Simulation summary

Formula; Space group; Case; Theory; Result; measured
tetragonal KMoO₄; I4₁/a, tetragonal; -; PBE; "density 3.204 g/cc; avg. NN distance rNN 1.953 Å; lattice parameter a 5.804 Å; c lattice constant 12.25 Å; Mo-site bond length averaged over the 4 nearest neighbours 1.784 Å"; -
orthorhombic Ti₂TaMoSi₄; Pmm2, orthorhombic; -; PBE; "density 6.648 g/cc; avg. NN distance rNN 2.622 Å; Ta-site bond length averaged over the 10 nearest neighbours 2.772 Å"; -
CrTaC2; P4/mmm; -; PBE; "density 10.33 g/cc; avg. NN distance rNN 2.166 Å; lattice parameter a 3.088 Å; c lattice constant 4.332 Å; Cr-site bond length averaged over the 6 nearest neighbours 2.178 Å"; -
orthorhombic SrBaMn₂O₅; Pmmm, orthorhombic; -; PBEsol; "density 5.982 g/cc; avg. NN distance rNN 2.085 Å; lattice parameter a 3.812 Å; unit cell dimension b 5.474 Å; c lattice constant 5.518 Å; Ba-site bond length averaged over the 10 nearest neighbours 2.757 Å"; -
orthorhombic ordered Rb₀.₅K₀.₅AlCl₄; Cmmm, orthorhombic; -; PBEsol; "density 2.468 g/cc; avg. NN distance rNN 2.510 Å; lattice parameter a 9.029 Å; unit cell dimension b 9.030 Å; c lattice constant 7.627 Å; mean radius of the first coordination shell around the chlorine site 2.326 Å"; -
HgCl; Pm-3m; -; r²SCAN+D3(BJ); "density 8.528 g/cc; avg. NN distance rNN 3.102 Å; lattice parameter a 3.582 Å; smallest separation between any mercury atom and another atom 3.102 Å"; HgCl (calomel, I4/mmm): density = 7.166 g/cm³ (X-ray density)
tetragonal Cs₂CuCl₄; I4/mmm, tetragonal; -; PBEsol; "density 3.873 g/cc; avg. NN distance rNN 2.683 Å; lattice parameter a 4.979 Å; Cu-site bond length averaged over the 6 nearest neighbours 2.437 Å"; -
monoclinic ordered HfSn₀.₅Ge₀.₅O₄; Cm, monoclinic; -; r2SCAN; "density 6.952 g/cc; avg. NN distance rNN 1.917 Å; lattice parameter a 12.62 Å; unit cell dimension b 3.919 Å; c lattice constant 6.807 Å; angle β between the conventional lattice vectors a and c 106.3 deg"; -
Sr2ZrPbO6; Amm2; -; PBE; "density 6.197 g/cc; avg. NN distance rNN 2.186 Å; lattice parameter a 8.433 Å; unit cell dimension b 5.985 Å; c lattice constant 6.049 Å; Pb-site bond length averaged over the 4 nearest neighbours 2.135 Å"; -
rhombohedral ZnGeAs₂; R3m, rhombohedral; -; r2SCAN; "density 5.246 g/cc; avg. NN distance rNN 2.422 Å; lattice parameter a 4.021 Å; c lattice constant 19.53 Å; smallest separation between any zinc atom and another atom 2.389 Å"; ZnGeAs2 (chalcopyrite, I-42d): density = 5.32 g/cm³
orthorhombic AgLi₃O₈; Amm2, orthorhombic; -; PBE+D3(BJ); "density 3.158 g/cc; avg. NN distance rNN 1.803 Å; lattice parameter a 6.776 Å; unit cell dimension b 2.968 Å; c lattice constant 13.42 Å; Li-site bond length averaged over the 4 nearest neighbours 2.040 Å"; -
cubic AsTe; Fm3̄m, cubic; (001)-plane biaxial strain: +0.5%; PBEsol; "density 6.665 g/cc; avg. NN distance rNN 2.919 Å; shortest Te–X distance (X in the first shell) 2.919 Å; maximum first-shell Te–neighbour separation r_max 2.940 Å; lattice strain perpendicular to the (001) planes -0.198 %"; -